First-principles data

When a (001)-oriented film of PdSr2 (thickness t ≈ 10 Å) is calculated with r2SCAN, the E_vac − EF is 2.37 eV.
When the (110) surface of Pd3CuZn (Cmcm) (7.9 Å film) is calculated with PBEsol, the E_vac − EF is 4.80 eV.
We ran HSE06 on the (010) surface of TaW3Mo4 (Immm) (8.9 Å film) and found that its E_vac − EF is 4.76 eV.
When perovskite IrCaO3(001) (7.9 Å thin film) is calculated with PBEsol, the E_vac − EF is 4.46 eV.
We ran PBEsol on the (110) surface of CrB-type HfAl (Cmcm) (12.3 Å film) and found that its E_vac − EF is 3.29 eV.
When a (001)-oriented film of PdIrHf2 (about 9 Å thick, orientation given in the ordered crystal's axes, with cobalt in place of the outermost iridium) is calculated with r2SCAN, the E_vac − EF is 3.92 eV.
We ran r²SCAN+rVV10 on the (110) surface of TiTaNiAu (P4mm) (6.7 Å film) and found that its E_vac − EF is 4.56 eV.
We ran r²SCAN+D3(BJ)+SOC on Pt3W(10-10) (P63/mmc) (9.5 Å thin film) and found that its E_vac − EF is 5.39 eV.